Simulation summary

3C-SiC, C_Si-O_C complex, 3C polytype, charge +1, spin 1/2, about C3v symmetry, nucleus: C with 1 C at 1.56 Å and 3 Si at 1.92 to 1.94 Å, 1.56 Å from the atom with the most spin, mean of 3 alike / r2SCAN on HSE06 geometries (remark: in a test radical the isotropic part was over 25% off the all-electron value) / isotropic ¹³C hyperfine coupling a: -13.2 MHz / axial ¹³C hyperfine coupling b (A∥ = a + 2b): 1.01 MHz
C in Fd-3m, S on C's site next to Si on C's site, charge -1, spin 1/2, about Cs symmetry, nucleus: C with 4 C at 1.53 to 1.59 Å, 4.55 Å from the atom with the most spin / DD-PBE0 on HSE06 geometries / isotropic ¹³C hyperfine coupling a: 55.7 MHz / axial ¹³C hyperfine coupling b (A∥ = a + 2b): -0.31 MHz / net spin on the atom (in its Voronoi cell): 0.017 electrons